* MgCrPd$_6$ (P4/mmm, No. 123), neutral Mg vacancy defect, 32 atoms/cell: hybrid DFT (HSE06) density of states N(E) averaged over approximately E$_F$ ± 0.4 eV 0.540 states/eV per atom, spin polarization near E$_F$ -38.88 %, net magnetic moment of the simulation cell (spin only) 4.6 μB, maximum atom-resolved spin moment 3.758 μB
* HfCoSn (P$\bar{6}$2c, No. 190), neutral Sn-on-Co antisite defect (10-fold site), 36 atoms/cell: DFT-PBEsol density of states N(E) averaged over approximately E$_F$ ± 0.4 eV 0.439 states/eV per atom
* Ti$_3$InS$_6$ (P$\bar{3}$m1, No. 164): r2SCAN+rVV10 density of states N(E) averaged over approximately E$_F$ ± 0.4 eV 0.386 states/eV per atom
* A15 trivanadium silicide: DFT (r2SCAN) density of states N(E) averaged over approximately E$_F$ ± 0.4 eV 1.184 states/eV per atom
* Ge$_6$SiC (P1, No. 1): DFT (r2SCAN) density of states N(E) averaged over approximately E$_F$ ± 0.4 eV 0.091 states/eV per atom
* Y$_2$SbTe (R$\bar{3}$m, No. 166), neutral Te-on-Sb antisite defect, 28 atoms/cell: DFT (LDA) density of states N(E) averaged over approximately E$_F$ ± 0.4 eV 0.424 states/eV per atom
* Ca$_3$LaTi$_4$O$_{12}$ (Pm, No. 6), F replacing O (site 4 of 8), sublattice concentration 1/24: HISS density of states N(E) averaged over approximately E$_F$ ± 0.4 eV 0.202 states/eV per atom
* aluminum diboride (P6/mmm, No. 191), Co replacing Al, sublattice concentration 1/18: DFT (LDA) (remark: doubtful) density of states N(E) averaged over approximately E$_F$ ± 0.4 eV 0.148 states/eV per atom, net magnetic moment of the simulation cell (spin only) 1.484 μB
* Sc$_6$SeS$_5$ (C2/m, No. 12), P replacing S (site 2 of 3), sublattice concentration 1/20: DFT (LDA) density of states N(E) averaged over approximately E$_F$ ± 0.4 eV 0.525 states/eV per atom
* Sn$_5$Ge$_2$Si$_5$ (Pm, No. 6): BEEF-vdW density of states N(E) averaged over approximately E$_F$ ± 0.4 eV 0.110 states/eV per atom
* Sc2Ni3SnGe (Pm): DFT (r2SCAN) density of states N(E) averaged over approximately E$_F$ ± 0.4 eV 0.620 states/eV per atom, Sc$_2$Ni$_3$Sn$_2$–Sc$_2$Ni$_3$Ge$_2$ mixing energy (R3m endmembers as reference) 12.97 meV atom⁻¹
* Zr$_2$Ta$_2$Se$_7$S (P3m1, No. 156), distant dopant pair: r2SCAN+rVV10 density of states N(E) averaged over approximately E$_F$ ± 0.4 eV 0.352 states/eV per atom